Calculated properties

transition-state theory on rev-vdW-DF2//r²SCAN+rVV10 (no better than guessing on published processes) gives the initial uptake of (2,4-dimethylpentadienyl)(ethylcyclopentadienyl)ruthenium after the inhibitor pyridine (100 Pa; a full layer wherever it stays) on bare TiN(100) against amorphous SiO2 terminated by 4.1 OH per nm² (precursor pressure of 10 Pa) (remark: this method missed its lab check on sticking probabilities; first steps on ideal surfaces, not a film's selectivity; one patch of a glass that a learned potential made; the slab has a lower form; this approach missed its lab check on selectivity; uptake on SiO2 is rough; uptake on TiN(100) may be too low) a lg of the uptake rate on TiN(100) relative to that on SiO2, at 250 °C of -65.0 and a lg of the uptake rate on TiN(100) relative to that on SiO2, at 350 °C of -55.6.